Calculated properties

alpha-Al2O3, interstitial H atom adjacent to a substitutional F impurity at the O site, defect charge +1, electron spin 1/2, point symmetry ~C1 by PBEsol on HSE06 geometries (remark: this charge is never the stable one) -> total aluminum spin population 0.03 electrons, total fluorine spin population 0.03 electrons, total hydrogen spin population 0.61 electrons, total oxygen spin population 0.32 electrons